Formula; Theory; Remark; Harmonic free energy of adsorption at 10 Pa (200 °C) [eV]; Harmonic free energy of adsorption at 10 Pa (300 °C) [eV]; Harmonic free energy of adsorption at 10 Pa (400 °C) [eV]
SiH₃Cl on Mo(111); rev-vdW-DF2; "this method missed its lab check on binding energies; some starts fell apart, so it may be short-lived"; -0.79; -0.55; -0.31